Computed values

orthorhombic EuUTe4 in Imm2; r2SCAN+rVV10; Eu-site Vzz 1.71 ×10²¹ V/m²; EFG asymmetry (Eu) 0.84; size of the Eu NMR quadrupolar coupling CQ 37.3 MHz; highest Eu NQR frequency 10.1 MHz
monoclinic AgB2AsO6 in C2/c; r2SCAN+rVV10; As-site Vzz -13.2 ×10²¹ V/m²; EFG asymmetry (As) 0.99; size of the As NMR quadrupolar coupling CQ 99.1 MHz; highest As NQR frequency 57.1 MHz
ScNi4Zn8 in I4/mmm; DFT (r2SCAN); Sc-site Vzz 2.22 ×10²¹ V/m²; EFG asymmetry (Sc) 0.00; size of the Sc NMR quadrupolar coupling CQ 11.8 MHz; highest Sc NQR frequency 2.53 MHz; Ni-site Vzz -2.60 ×10²¹ V/m²; EFG asymmetry (Ni) 0.16
monoclinic CaLa8Co2 in C2/m; DFT (r2SCAN); Ca-site Vzz 3.14 ×10²¹ V/m²; EFG asymmetry (Ca) 0.40; size of the Ca NMR quadrupolar coupling CQ 3.10 MHz; highest Ca NQR frequency 0.653 MHz; Co-site Vzz 10.2 ×10²¹ V/m²; EFG asymmetry (Co) 0.02
orthorhombic La4CoO8 in Cmmm; r2SCAN+U; Co-site Vzz -4.65 ×10²¹ V/m²; EFG asymmetry (Co) 0.14; size of the Co NMR quadrupolar coupling CQ 47.3 MHz; highest Co NQR frequency 10.1 MHz
monoclinic La3AuC in C2/m; DFT (r2SCAN); C-site Vzz 0.08 ×10²¹ V/m²; EFG asymmetry (C) 0.83
rhombohedral SrNiCuGe in R3m; DFT (r2SCAN); Sr-site Vzz -7.95 ×10²¹ V/m²; EFG asymmetry (Sr) 0.00; size of the Sr NMR quadrupolar coupling CQ 58.7 MHz; highest Sr NQR frequency 9.78 MHz; Ni-site Vzz 3.74 ×10²¹ V/m²; EFG asymmetry (Ni) 0.00
monoclinic YMg14Ti in Pm; DFT (r2SCAN); Y-site Vzz -1.97 ×10²¹ V/m²; EFG asymmetry (Y) 0.07; Ti-site Vzz 1.75 ×10²¹ V/m²; EFG asymmetry (Ti) 0.92; size of the Ti NMR quadrupolar coupling CQ 10.5 MHz; highest Ti NQR frequency 2.04 MHz
tetragonal NbPt4Zn3 in P4/mmm; DFT (r2SCAN); Nb-site Vzz -0.54 ×10²¹ V/m²; EFG asymmetry (Nb) 0.00; size of the Nb NMR quadrupolar coupling CQ 4.17 MHz; highest Nb NQR frequency 0.696 MHz
MgRu2O6 in P42/mnm; DFT (r2SCAN); Mg-site Vzz -0.185 ×10²¹ V/m²; EFG asymmetry (Mg) 0.97; size of the Mg NMR quadrupolar coupling CQ 0.891 MHz; highest Mg NQR frequency 0.237 MHz; Ru-site Vzz -2.84 ×10²¹ V/m²; EFG asymmetry (Ru) 0.55
NH4Mg(HSO4)(SO4)·2H2O in P-1; r2SCAN+rVV10; N-site Vzz -0.70 ×10²¹ V/m²; EFG asymmetry (N) 0.72; size of the N NMR quadrupolar coupling CQ 0.344 MHz; highest N NQR frequency 0.321 MHz; Mg-site Vzz 0.37 ×10²¹ V/m²; EFG asymmetry (Mg) 0.42
tetragonal Ti9Fe2Ru18B8 in P4/mbm; DFT (r2SCAN); Fe-site Vzz 1.68 ×10²¹ V/m²; EFG asymmetry (Fe) 0.72
MgFe2B6 in Immm; DFT (r2SCAN); Mg-site Vzz 1.00 ×10²¹ V/m²; EFG asymmetry (Mg) 0.72; size of the Mg NMR quadrupolar coupling CQ 4.79 MHz; highest Mg NQR frequency 1.33 MHz; Fe-site Vzz -5.87 ×10²¹ V/m²; EFG asymmetry (Fe) 0.60
tetragonal Ta2Nb5Mo in I4/mmm; DFT (r2SCAN); Ta-site Vzz 2.92 ×10²¹ V/m²; EFG asymmetry (Ta) 0.00; size of the Ta NMR quadrupolar coupling CQ 224 MHz; highest Ta NQR frequency 48.0 MHz; Mo-site Vzz -1.17 ×10²¹ V/m²; EFG asymmetry (Mo) 0.00
Sr2NiAl4Ge2 in I4/mmm; DFT (r2SCAN); Ge-site Vzz 1.31 ×10²¹ V/m²; EFG asymmetry (Ge) 0.00; size of the Ge NMR quadrupolar coupling CQ 6.19 MHz; highest Ge NQR frequency 1.03 MHz
orthorhombic ordered Ba0.5Ca0.5Ag5 in Pmmm; DFT (r2SCAN); Ba-site Vzz 7.74 ×10²¹ V/m²; EFG asymmetry (Ba) 0.00; size of the Ba NMR quadrupolar coupling CQ 44.2 MHz; highest Ba NQR frequency 22.1 MHz; Ca-site Vzz 2.28 ×10²¹ V/m²; EFG asymmetry (Ca) 0.07
hexagonal CaCuGe in P-6m2; DFT (r2SCAN); Ca-site Vzz -0.41 ×10²¹ V/m²; EFG asymmetry (Ca) 0.00; size of the Ca NMR quadrupolar coupling CQ 0.405 MHz; highest Ca NQR frequency 0.087 MHz; Cu-site Vzz 9.08 ×10²¹ V/m²; EFG asymmetry (Cu) 0.00
cubic SrMg22Zn6 in Fm-3m; DFT (r2SCAN); Sr-site Vzz 0.00 ×10²¹ V/m²; Zn-site Vzz -2.33 ×10²¹ V/m²; EFG asymmetry (Zn) 0.00; size of the Zn NMR quadrupolar coupling CQ 6.88 MHz; highest Zn NQR frequency 2.06 MHz
trigonal LiTi3S6 in P-3m1; r2SCAN+rVV10; Li-site Vzz -0.03 ×10²¹ V/m²
rhombohedral Ba3CaRhO6 in R-3c; DFT (r2SCAN); Ba-site Vzz -13.1 ×10²¹ V/m²; EFG asymmetry (Ba) 0.88; size of the Ba NMR quadrupolar coupling CQ 74.8 MHz; highest Ba NQR frequency 42.0 MHz; Ca-site Vzz -6.04 ×10²¹ V/m²; EFG asymmetry (Ca) 0.06
orthorhombic Sr2GeS4 in Ama2; r2SCAN+rVV10; Ge-site Vzz 1.57 ×10²¹ V/m²; EFG asymmetry (Ge) 0.49; size of the Ge NMR quadrupolar coupling CQ 7.44 MHz; highest Ge NQR frequency 1.22 MHz
monoclinic V2Ni2Rh in C2/m; DFT (r2SCAN); V-site Vzz -0.69 ×10²¹ V/m²; EFG asymmetry (V) 0.36; size of the V NMR quadrupolar coupling CQ 0.865 MHz; highest V NQR frequency 0.183 MHz; Ni-site Vzz -1.52 ×10²¹ V/m²; EFG asymmetry (Ni) 0.11
trigonal BaLaPd2Ga2 in P-3m1; DFT (r2SCAN); Ba-site Vzz -11.7 ×10²¹ V/m²; EFG asymmetry (Ba) 0.00; size of the Ba NMR quadrupolar coupling CQ 66.8 MHz; highest Ba NQR frequency 33.4 MHz; La-site Vzz -5.49 ×10²¹ V/m²; EFG asymmetry (La) 0.00
orthorhombic FrYHgSe3 in Cmcm; r2SCAN+rVV10; Fr-site Vzz 14.9 ×10²¹ V/m²; EFG asymmetry (Fr) 0.12; Y-site Vzz 3.78 ×10²¹ V/m²; EFG asymmetry (Y) 0.16
FrCu2F6 in I41/amd; DFT (r2SCAN); Fr-site Vzz -8.53 ×10²¹ V/m²; EFG asymmetry (Fr) 0.00; Cu-site Vzz -15.5 ×10²¹ V/m²; EFG asymmetry (Cu) 0.05; size of the Cu NMR quadrupolar coupling CQ 82.2 MHz; highest Cu NQR frequency 41.1 MHz
tetragonal LaCu6Ge2 in P4/mmm; DFT (r2SCAN); La-site Vzz 2.31 ×10²¹ V/m²; EFG asymmetry (La) 0.00; size of the La NMR quadrupolar coupling CQ 11.5 MHz; highest La NQR frequency 2.46 MHz; Ge-site Vzz 9.58 ×10²¹ V/m²; EFG asymmetry (Ge) 0.00
tetragonal Sr2ScZn3Sn4 in P-4m2; DFT (r2SCAN); Sr-site Vzz -1.39 ×10²¹ V/m²; EFG asymmetry (Sr) 0.07; size of the Sr NMR quadrupolar coupling CQ 10.2 MHz; highest Sr NQR frequency 1.70 MHz; Sc-site Vzz -1.75 ×10²¹ V/m²; EFG asymmetry (Sc) 0.00
orthorhombic RbNa2LiCl4 in Cmcm; r2SCAN+rVV10; Rb-site Vzz -1.14 ×10²¹ V/m²; EFG asymmetry (Rb) 0.78; size of the Rb NMR quadrupolar coupling CQ 3.68 MHz; highest Rb NQR frequency 2.02 MHz; Na-site Vzz 0.25 ×10²¹ V/m²; EFG asymmetry (Na) 0.03
monoclinic C9H13N3OSSn in P21; r2SCAN+rVV10; S-site Vzz 16.0 ×10²¹ V/m²; EFG asymmetry (S) 0.53; size of the S NMR quadrupolar coupling CQ 26.9 MHz; highest S NQR frequency 14.1 MHz
Na5Nb2F13 in C2/m; DFT (r2SCAN); Nb-site Vzz 14.5 ×10²¹ V/m²; EFG asymmetry (Nb) 0.35; size of the Nb NMR quadrupolar coupling CQ 112 MHz; highest Nb NQR frequency 18.5 MHz
rhombohedral ScMg3In in R3m; DFT (r2SCAN); Sc-site Vzz -1.12 ×10²¹ V/m²; EFG asymmetry (Sc) 0.00; size of the Sc NMR quadrupolar coupling CQ 5.96 MHz; highest Sc NQR frequency 1.28 MHz; In-site Vzz 10.0 ×10²¹ V/m²; EFG asymmetry (In) 0.01
orthorhombic Tb4SiBr6 in Pbam; r2SCAN+rVV10; Si-site Vzz -0.53 ×10²¹ V/m²; EFG asymmetry (Si) 0.17